{"formula": "Ca3Ag2In", "sg": "P4/mmm", "xc": "PET-OMat-S (machine-learned potential)", "remark": "without LO-TO splitting", "highest-frequency Γ mode without LO–TO splitting [cm-1]": 162}
{"formula": "Ba2GaTe4", "sg": "P21/m", "xc": "PBEsol", "mean atomic volume [Å^3/atom]": 35.4}
{"formula": "Nb3VMoC5", "sg": "Cm", "xc": "r²SCAN", "avg. NN distance at the Nb site (6 neighbors) [Å]": 2.210}
{"formula": "Ir4Ni3Ga", "sg": "I4/mmm", "xc": "PBEsol", "density of states within about 0.2 eV of the Fermi energy [states/eV per atom]": 1.203}
{"formula": "AlS", "sg": "I4/mmm", "xc": "SCAN", "mean atomic volume [Å^3/atom]": 17.4}
{"formula": "Pt2CuAl4", "sg": "R-3m", "xc": "MACE-MPA-0 (machine-learned potential)", "single-crystal elastic constant C44 [GPa]": 35.96, "isotropic Poisson ratio (VRH)": 0.361, "polycrystalline longitudinal sound velocity [km s⁻¹]": 4.701, "polycrystalline transverse sound velocity [km s⁻¹]": 2.194, "Debye temperature ΘD from the average sound velocity [K]": 296.6}
{"formula": "Au2HgSnSSe3", "sg": "Cm", "xc": "HSE06", "remark": "doubtful: the gap is so narrow that the bands may be inverted", "hole conductivity effective mass (directional harmonic mean) [m₀]": 0.119}
{"formula": "TiS2", "case": "sheet, +1% biaxial strain in its plane", "xc": "GFN1-xTB (tight binding)", "E(ε) − E(0) [meV/atom]": 1.337, "mean normal membrane stress (tension positive) [N/m]": 0.558}